DFT results

crystal; system; functional; remark; result
V_O near the a-Al₂O₃/a-InGaZn₄O₇ interface; 0.1 Å into the amorphous Al2O3 from interface 1, at a site bonded to 2 Al + 2 Zn; HSE; "one site in one model; a metastable level; not converged with the cell's size; this method missed its lab check"; "trap energy ET − EV for the +1/0 transition, with respect to the a-InGaZn₄O₇ valence band 2.24 eV; CTL (+1/0) depth below the a-InGaZn₄O₇ CBM 0.23 eV; trap energy ET − EV for the +1/0 transition, with respect to the a-Al₂O₃ valence band 2.10 eV; CTL (+1/0) depth below the a-Al₂O₃ CBM 3.34 eV"
O-site N with added H close to the a-HfO₂/a-InGaZn₄O₇ interface; 0.5 Å into the amorphous InGaZn4O7 from interface 1; HSE; "one site in one model; the glass itself may hold the carrier; the passivant doesn't stay bonded at the defect; a nearby site is lower; a lower state of another sort isn't counted; includes a wider rearrangement of the stack; its depth differs with its charge; this method missed its lab check"; trap energy ET − EV for the +4/+3 transition, with respect to the a-InGaZn₄O₇ valence band 1.60 eV